Nb2ZrC3 [Immm] by r2SCAN -> electron-phonon coupling constant λ 0.765, electrons' mean free path at 300 K 4.127 nm
MoZn6 [Fm-3m] by PBEsol -> electron-phonon coupling constant λ 0.504, electrons' mean free path at 300 K 15.45 nm
fcc Ir [Fm-3m], -0.8% uniaxial strain along [110] by PBEsol -> electron-phonon coupling constant λ 0.388, electrons' mean free path at 300 K 9.439 nm; vs experimental value: unstrained Ir (Fm-3m): electron–phonon coupling constant = 0.34 (by McMillan's formula, from Tc and Debye temperature with mu* = 0.13)
BaSrZnAg [F-43m] by r2SCAN -> electron-phonon coupling constant λ 0.620, electrons' mean free path at 300 K 3.994 nm
Mo2VN3 [Amm2] by r2SCAN -> electron-phonon coupling constant λ 0.728, electrons' mean free path at 300 K 3.990 nm
Lu2ZnSb [Amm2] by r2SCAN -> electron-phonon coupling constant λ 0.335, electrons' mean free path at 300 K 5.811 nm
AgCuAu2 [Pmm2] by r2SCAN -> electron-phonon coupling constant λ 0.248, electrons' mean free path at 300 K 22.73 nm
YCoAl2 [Cmcm] by r2SCAN -> electron-phonon coupling constant λ 0.450, electrons' mean free path at 300 K 3.927 nm